Calculated properties

DFT-PBEsol gives a single W adatom on a 1-ML pseudomorphic Pt overlayer on Ru(0001) (remark: the same calculation in r2SCAN+rVV10 missed its lab check on metal adatoms; the added element's arrangement is assumed) an adatom adsorption energy E_ads (gas-phase atom as zero, negative if bound) of -5.258 eV.

r2SCAN+rVV10 gives a single Ag adatom on the W(110) surface (remark: this method missed its lab check on metal adatoms) an adatom adsorption energy E_ads (gas-phase atom as zero, negative if bound) of -3.171 eV.